Calculations on YCrW2O8 (P2/c, monoclinic) with r2SCAN+U shifted to the HSE06 gap yield a calculated energy difference ΔE (absorption onset minus band gap) of 0.18 eV, a direct-transition absorption onset at α = 10 × 10⁴ cm⁻¹ of 1.36 eV, an absorption coefficient at 589 nm from direct transitions of 8.8 per μm and a maximum theoretical PV efficiency for a 0.5-micrometer-thick absorber (direct absorption only) of 22.9 %. Calculations on NaW6CCl18 (P1, triclinic) with r2SCAN+U+rVV10 shifted to the HSE06 gap yield a calculated energy difference ΔE (absorption onset minus band gap) of 0.08 eV, a direct-transition absorption onset at α = 10 × 10⁴ cm⁻¹ of 1.92 eV, an absorption coefficient at 589 nm from direct transitions of 6.0 per μm and a maximum theoretical PV efficiency for a 0.5-micrometer-thick absorber (direct absorption only) of 26.2 %. With r2SCAN+rVV10 shifted to the HSE06 gap, we obtain for BaMnBiF (P4/nmm, tetragonal) a calculated energy difference ΔE (absorption onset minus band gap) of 0.02 eV, a direct-transition absorption onset at α = 10 × 10⁴ cm⁻¹ of 2.41 eV, an absorption coefficient at 589 nm from direct transitions of 3.0 per μm and a maximum theoretical PV efficiency for a 0.5-micrometer-thick absorber (direct absorption only) of 31.6 %. Calculations on LiAgGa2Te4 (I-4, tetragonal) with r2SCAN+rVV10 shifted to the HSE06 gap yield a calculated energy difference ΔE (absorption onset minus band gap) of 0.12 eV, a direct-transition absorption onset at α = 10 × 10⁴ cm⁻¹ of 2.60 eV, an absorption coefficient at 589 nm from direct transitions of 1.1 per μm and a maximum theoretical PV efficiency for a 0.5-micrometer-thick absorber (direct absorption only) of 20.2 %. Calculations on LaBiS3 (P21/c, monoclinic) with r2SCAN shifted to the HSE06 gap + spin-orbit coupling yield a calculated energy difference ΔE (absorption onset minus band gap) of 0.05 eV, a direct-transition absorption onset at α = 10 × 10⁴ cm⁻¹ of 2.20 eV, an absorption coefficient at 589 nm from direct transitions of 4.0 per μm and a maximum theoretical PV efficiency for a 0.5-micrometer-thick absorber (direct absorption only) of 21.9 %. Calculations on CsSmMgTe3 (Cmcm) with r2SCAN+rVV10 shifted to the HSE06 gap (remark: 4f levels left out) yield a calculated energy difference ΔE (absorption onset minus band gap) of 0.14 eV, a direct-transition absorption onset at α = 10 × 10⁴ cm⁻¹ of 2.88 eV, an absorption coefficient at 589 nm from direct transitions of 0.00 per μm and a maximum theoretical PV efficiency for a 0.5-micrometer-thick absorber (direct absorption only) of 12.8 %. With r2SCAN+U shifted to the HSE06 gap, we obtain for Ca3Ni2V3O12 (I-42d, tetragonal) a calculated energy difference ΔE (absorption onset minus band gap) of 0.05 eV, a direct-transition absorption onset at α = 10 × 10⁴ cm⁻¹ of 4.64 eV, an absorption coefficient at 589 nm from direct transitions of 1.9 per μm and a maximum theoretical PV efficiency for a 0.5-micrometer-thick absorber (direct absorption only) of 18.2 %. With r2SCAN+rVV10 shifted to the HSE06 gap, we obtain for CsAuThTe3 (Cmcm, orthorhombic) a calculated energy difference ΔE (absorption onset minus band gap) of 0.53 eV, a direct-transition absorption onset at α = 10 × 10⁴ cm⁻¹ of 2.66 eV, an absorption coefficient at 589 nm from direct transitions of 1.0 per μm and a maximum theoretical PV efficiency for a 0.5-micrometer-thick absorber (direct absorption only) of 18.6 %. Calculations on Li2CeCoF8 (Cmmm, orthorhombic) with r2SCAN+U shifted to the HSE06 gap yield a calculated energy difference ΔE (absorption onset minus band gap) of 0.60 eV, a direct-transition absorption onset at α = 10 × 10⁴ cm⁻¹ of 2.35 eV, an absorption coefficient at 589 nm from direct transitions of 0.00 per μm and a maximum theoretical PV efficiency for a 0.5-micrometer-thick absorber (direct absorption only) of 11.8 %. With r2SCAN+U shifted to the HSE06 gap, we obtain for Ni2Mn3Nb(PO4)6 (P1) a calculated energy difference ΔE (absorption onset minus band gap) of 0.16 eV, a direct-transition absorption onset at α = 10 × 10⁴ cm⁻¹ of 3.22 eV, an absorption coefficient at 589 nm from direct transitions of 0.00 per μm and a maximum theoretical PV efficiency for a 0.5-micrometer-thick absorber (direct absorption only) of 6.5 %. With r2SCAN shifted to the HSE06 gap, we obtain for MgWTe3O12 (P2, monoclinic) a calculated energy difference ΔE (absorption onset minus band gap) of 0.37 eV, a direct-transition absorption onset at α = 10 × 10⁴ cm⁻¹ of 3.30 eV, an absorption coefficient at 589 nm from direct transitions of 0.00 per μm and a maximum theoretical PV efficiency for a 0.5-micrometer-thick absorber (direct absorption only) of 5.9 %. Calculations on Li2UGeSe4 (P2/m, monoclinic) with r2SCAN shifted to the HSE06 gap yield a calculated energy difference ΔE (absorption onset minus band gap) of 0.28 eV, a direct-transition absorption onset at α = 10 × 10⁴ cm⁻¹ of 2.23 eV, an absorption coefficient at 589 nm from direct transitions of 3.9 per μm and a maximum theoretical PV efficiency for a 0.5-micrometer-thick absorber (direct absorption only) of 21.5 %. Calculations on Ni2V3W(PO4)6 (P1, triclinic) with r2SCAN+U shifted to the HSE06 gap yield a calculated energy difference ΔE (absorption onset minus band gap) of 0.02 eV, a direct-transition absorption onset at α = 10 × 10⁴ cm⁻¹ of 4.48 eV, an absorption coefficient at 589 nm from direct transitions of 0.00 per μm and a maximum theoretical PV efficiency for a 0.5-micrometer-thick absorber (direct absorption only) of 13.0 %. With r2SCAN+rVV10 shifted to the HSE06 gap, we obtain for Na2DyTmTe4 (P2/m, monoclinic) (remark: 4f levels left out) a calculated energy difference ΔE (absorption onset minus band gap) of 1.12 eV, a direct-transition absorption onset at α = 10 × 10⁴ cm⁻¹ of 2.98 eV, an absorption coefficient at 589 nm from direct transitions of 0.031 per μm and a maximum theoretical PV efficiency for a 0.5-micrometer-thick absorber (direct absorption only) of 4.4 %. With r2SCAN shifted to the HSE06 gap, we obtain for La2InO2 (I4/mmm, tetragonal) a calculated energy difference ΔE (absorption onset minus band gap) of 0.13 eV, a direct-transition absorption onset at α = 10 × 10⁴ cm⁻¹ of 0.43 eV and a maximum theoretical PV efficiency for a 0.5-micrometer-thick absorber (direct absorption only) of 0.5 %. With r2SCAN shifted to the HSE06 gap, we obtain for CuAl3As2Se2 (P-4m2, tetragonal) a calculated energy difference ΔE (absorption onset minus band gap) of 0.21 eV, a direct-transition absorption onset at α = 10 × 10⁴ cm⁻¹ of 3.45 eV, an absorption coefficient at 589 nm from direct transitions of 0.46 per μm and a maximum theoretical PV efficiency for a 0.5-micrometer-thick absorber (direct absorption only) of 16.4 %. Calculations on Ba5In2As6 (Pbam) with r2SCAN+rVV10 shifted to the HSE06 gap yield a calculated energy difference ΔE (absorption onset minus band gap) of 0.57 eV, a direct-transition absorption onset at α = 10 × 10⁴ cm⁻¹ of 1.79 eV, an absorption coefficient at 589 nm from direct transitions of 23 per μm and a maximum theoretical PV efficiency for a 0.5-micrometer-thick absorber (direct absorption only) of 13.1 %. Calculations on Rb2MgThSe4 (P2/m) with r2SCAN+rVV10 shifted to the HSE06 gap yield a calculated energy difference ΔE (absorption onset minus band gap) of 0.58 eV, a direct-transition absorption onset at α = 10 × 10⁴ cm⁻¹ of 3.58 eV, an absorption coefficient at 589 nm from direct transitions of 0.00 per μm and a maximum theoretical PV efficiency for a 0.5-micrometer-thick absorber (direct absorption only) of 3.0 %. With r2SCAN+rVV10 shifted to the HSE06 gap, we obtain for FrVS2 (C2/c) a calculated energy difference ΔE (absorption onset minus band gap) of 0.19 eV, a direct-transition absorption onset at α = 10 × 10⁴ cm⁻¹ of 3.47 eV, an absorption coefficient at 589 nm from direct transitions of 0.72 per μm and a maximum theoretical PV efficiency for a 0.5-micrometer-thick absorber (direct absorption only) of 18.2 %. Calculations on Cs2SrV3F12 (C2/m, monoclinic) with r2SCAN+U shifted to the HSE06 gap yield a calculated energy difference ΔE (absorption onset minus band gap) of 0.00 eV, a direct-transition absorption onset at α = 10 × 10⁴ cm⁻¹ of 1.07 eV, an absorption coefficient at 589 nm from direct transitions of 0.00 per μm and a maximum theoretical PV efficiency for a 0.5-micrometer-thick absorber (direct absorption only) of 13.6 %. Calculations on Li4Mn3FeO8 (R-3m, rhombohedral) with r2SCAN+U shifted to the HSE06 gap yield a calculated energy difference ΔE (absorption onset minus band gap) of 0.09 eV, a direct-transition absorption onset at α = 10 × 10⁴ cm⁻¹ of 2.14 eV, an absorption coefficient at 589 nm from direct transitions of 4.7 per μm and a maximum theoretical PV efficiency for a 0.5-micrometer-thick absorber (direct absorption only) of 18.2 %. With r2SCAN shifted to the HSE06 gap, we obtain for Hf2Rh2BiSb (Pm) a calculated energy difference ΔE (absorption onset minus band gap) of 0.06 eV, a direct-transition absorption onset at α = 10 × 10⁴ cm⁻¹ of 2.02 eV, an absorption coefficient at 589 nm from direct transitions of 11 per μm and a maximum theoretical PV efficiency for a 0.5-micrometer-thick absorber (direct absorption only) of 31.5 %. Calculations on Cs2RuCl2F4 (Fmmm) with r2SCAN shifted to the HSE06 gap yield a calculated energy difference ΔE (absorption onset minus band gap) of 1.36 eV, a direct-transition absorption onset at α = 10 × 10⁴ cm⁻¹ of 4.44 eV, an absorption coefficient at 589 nm from direct transitions of 0.00 per μm and a maximum theoretical PV efficiency for a 0.5-micrometer-thick absorber (direct absorption only) of 0.6 %. With r2SCAN shifted to the HSE06 gap, we obtain for LiVO2Cl2 (P21, monoclinic) a calculated energy difference ΔE (absorption onset minus band gap) of 0.05 eV, a direct-transition absorption onset at α = 10 × 10⁴ cm⁻¹ of 2.80 eV, an absorption coefficient at 589 nm from direct transitions of 0.00 per μm and a maximum theoretical PV efficiency for a 0.5-micrometer-thick absorber (direct absorption only) of 9.5 %. With r2SCAN+U shifted to the HSE06 gap, we obtain for Ba2GdMoO6 (C2/m, monoclinic) a calculated energy difference ΔE (absorption onset minus band gap) of 1.35 eV, a direct-transition absorption onset at α = 10 × 10⁴ cm⁻¹ of 3.10 eV, an absorption coefficient at 589 nm from direct transitions of 0.12 per μm and a maximum theoretical PV efficiency for a 0.5-micrometer-thick absorber (direct absorption only) of 5.5 %. Calculations on Ni3Mn2Ti(PO4)6 (P1, triclinic) with r2SCAN+U shifted to the HSE06 gap yield a calculated energy difference ΔE (absorption onset minus band gap) of 0.00 eV, a direct-transition absorption onset at α = 10 × 10⁴ cm⁻¹ of 1.81 eV, an absorption coefficient at 589 nm from direct transitions of 16 per μm and a maximum theoretical PV efficiency for a 0.5-micrometer-thick absorber (direct absorption only) of 33.6 %. Calculations on NiPt2F8 (C2/m) with r2SCAN+U shifted to the HSE06 gap yield a calculated energy difference ΔE (absorption onset minus band gap) of 0.12 eV, a direct-transition absorption onset at α = 10 × 10⁴ cm⁻¹ of 3.07 eV, an absorption coefficient at 589 nm from direct transitions of 0.00 per μm and a maximum theoretical PV efficiency for a 0.5-micrometer-thick absorber (direct absorption only) of 5.0 %. With r2SCAN+rVV10 shifted to the HSE06 gap, we obtain for C9H10N2S2 (P-1) a calculated energy difference ΔE (absorption onset minus band gap) of 0.01 eV, a direct-transition absorption onset at α = 10 × 10⁴ cm⁻¹ of 3.15 eV, an absorption coefficient at 589 nm from direct transitions of 0.00 per μm and a maximum theoretical PV efficiency for a 0.5-micrometer-thick absorber (direct absorption only) of 3.7 %. Calculations on AgZrGe2O7 (C2) with r2SCAN shifted to the HSE06 gap yield a calculated energy difference ΔE (absorption onset minus band gap) of 0.15 eV, a direct-transition absorption onset at α = 10 × 10⁴ cm⁻¹ of 2.21 eV, an absorption coefficient at 589 nm from direct transitions of 0.00 per μm and a maximum theoretical PV efficiency for a 0.5-micrometer-thick absorber (direct absorption only) of 16.7 %. Calculations on SnO (Cmce, orthorhombic) with r2SCAN+rVV10 shifted to the HSE06 gap yield a calculated energy difference ΔE (absorption onset minus band gap) of 0.41 eV, a direct-transition absorption onset at α = 10 × 10⁴ cm⁻¹ of 2.73 eV, an absorption coefficient at 589 nm from direct transitions of 0.00 per μm and a maximum theoretical PV efficiency for a 0.5-micrometer-thick absorber (direct absorption only) of 10.0 %. With r2SCAN+U+rVV10 shifted to the HSE06 gap, we obtain for K3NaCr2Br9 (P-3m1) a calculated energy difference ΔE (absorption onset minus band gap) of 0.02 eV, a direct-transition absorption onset at α = 10 × 10⁴ cm⁻¹ of 0.58 eV, an absorption coefficient at 589 nm from direct transitions of 2.7 per μm and a maximum theoretical PV efficiency for a 0.5-micrometer-thick absorber (direct absorption only) of 10.9 %. Calculations on Cs2PbUS4 (P2/m, monoclinic) with r2SCAN+rVV10 shifted to the HSE06 gap yield a calculated energy difference ΔE (absorption onset minus band gap) of 0.34 eV, a direct-transition absorption onset at α = 10 × 10⁴ cm⁻¹ of 3.03 eV, an absorption coefficient at 589 nm from direct transitions of 0.00 per μm and a maximum theoretical PV efficiency for a 0.5-micrometer-thick absorber (direct absorption only) of 8.2 %.